Calculated properties

shorted FeCAP made of (001)-oriented Pca21 ZrO2 and Mo(110) electrodes, 8 cation planes thick, bcc Mo strained to fit the film, abrupt single-domain model, polarization counted from cubic fluorite, with 1/2 O added and 1/2 H added for each outermost cation at its top interface, polarized toward the top interface, at the interface that the polarization points away from by r²SCAN+rVV10 (remark: not checked against measurements) -> areal density of contacts between oxygen in the film and molybdenum in the electrode 18.8 per nm², minimum O(film)–Mo(electrode) interatomic distance d_min 2.06 angstrom, average O(film)–Mo(electrode) contact distance 2.18 angstrom, areal density of contacts between zirconium in the film and molybdenum in the electrode 26.3 per nm², minimum Zr(film)–Mo(electrode) interatomic distance d_min 2.93 angstrom, average Zr(film)–Mo(electrode) contact distance 3.41 angstrom